Computed values

Calculations on Cs2K2Au2O [C2/m] with r²SCAN shifted to the HSE06 gap yield a n(589 nm) nearly ⊥ bc of 2.27, an index of refraction for b-polarized light (589 nm) of 2.46 and a refractive index n for 589 nm light polarised at 5° to the c axis of 2.48.
With r²SCAN+rVV10, we obtain for K2Cu2PaTe4 [C2/m] a distance to the convex hull of 3 meV atom⁻¹, an E_coh of 3.88 eV atom⁻¹, a theoretical density of 5.82 g/cm³ and a ΔEf with SOC of -0.877 eV atom⁻¹.
With r²SCAN+rVV10 shifted to the HSE06 gap, we obtain for C16H40Br6Mg4O5 [I-4] a long-wavelength refractive index of 1.59, a high-frequency dielectric constant ε∞ of 2.52, a refractive index at 589 nm of 1.60, a Δn(λ → ∞) of 0.001, a birefringence at a wavelength of 589 nm of 0.002 and an Abbe number Vd of 52.
Calculations on IrGe2 [Cmce] with r²SCAN yield an unscreened intraband plasma energy of 4.97 eV, a lowest of the three principal unscreened plasma energies of 3.13 eV, a ħω of the lowest plasmon of 20.35 eV, a fraction of incident sunlight absorbed by an opaque specimen of 45 %, a T_vis of a 10 nm film of 30 % and a bandwidth of hyperbolic dispersion of 0.20 eV.